Simulation summary

Ga1 N8 Sc5 Y2 [P4/mmm], +2% isotropic strain within the (001) plane | SevenNet-l3i5 (machine-learned potential) | energy relative to the unstrained cell 10.05 meV/atom | mean in-plane stress, positive in tension 6.252 GPa
C2 F1 V3 [P-4m2], (001) plane strained biaxially by +2.4%, remaining dimensions unchanged | PET-OMat-S (machine-learned potential) | energy relative to the unstrained cell 537.4 meV/atom | mean in-plane stress, positive in tension 7.195 GPa
SiGe [Pmma], +3.6% uniaxial strain along [001], other dimensions held | DFT-PBE | energy relative to the unstrained cell 10.80 meV/atom | uniaxial stress, positive in tension 4.401 GPa
monoclinic Ga2O3, -0.75% isotropic strain within the (010) plane | DFT-PBEsol | energy relative to the unstrained cell 1.452 meV/atom | mean in-plane stress, positive in tension -2.629 GPa